dried amorphous SiO2, with strained, exposed Si and 1.4 free OH per nm², band of the bend of OH bonded to Si (one mode per cell) at the reacting site before the step O-H* + HfCl4 → O-HfCl3* + HCl, 1.5 nm² cell by rev-vdW-DF2 (remark: not checked against measurements; one small patch, and a learned potential made the glass) -> out-of-plane IR intensity per cell 57 km/mol